{"formula": "Bi/Al(100) (single adatom)", "xc": "r2SCAN+rVV10", "nearest-neighbour distance to Al at the preferred adsorption site [Å]": 2.87, "elevation above the unadsorbed surface's outermost atom at the energetically lowest site [Å]": 1.95, "abs(μ_spin) on the adatom (Hirshfeld, lowest site) [Bohr magnetons]": 0.00}